Calculated properties

W3MoS4Te3Se (Pm, #6) by rev-vdW-DF2 => ΔE_f -0.6 eV/atom
IrAl, (110)-oriented film, ~11 Å thick, outermost Al replaced by W by DFT (PBEsol) => average nearest-neighbor distance ⟨d_NN⟩ 2.579 angstrom, geometric thickness (center to center of the outermost atoms) 8.832 angstrom, first-neighbor distance from a substitutional site to the film's host atoms 2.597 angstrom
PbGeSi6C6Sn2 (Pm, #6) by rSCAN => electronic density of states near the Fermi level (within about 0.4 eV) 0.140 states/eV per atom
Cd3S2Se (P3m1, #156), V_S^× defect (site 2 of 2), supercell size: 24 atoms, reference: pure elements by DFT (PBEsol) (remark: doubtful: it includes the strain energy of another functional's geometry) => formation energy 3.0 eV
ordered Sn0.25Ge0.75(10-10) slab (P-3m1, #164), 3.6-Å-thick slab passivated with hydrogen by DFT-LDA => E_vac − E_CBM 3.4 eV
Ba3HfTi2O9 (Pmm2, #25), V_O^× defect (site 3 of 6), 30-atom supercell by r2SCAN meta-GGA (remark: doubtful: the moment doesn't fit the electron count, so bands are partly filled on this k-mesh) => net magnetic moment of the simulation cell (spin only) 1.875 Bohr magnetons, largest atomic spin magnetic moment 0.344 Bohr magnetons
hcp Zn (P63/mmc), (0001) surface, 7.0 Å film by DFT (PBEsol) => average nearest-neighbor distance ⟨d_NN⟩ 2.635 angstrom, film thickness (nucleus to nucleus) 4.818 angstrom, smallest interatomic separation 2.635 angstrom
ordered W0.5Mo0.5Se2 (Pmma, #51), two-dimensional (2D) nanosheet, 2-layer by HSE06@PBE => E_vac − E_CBM 3.6 eV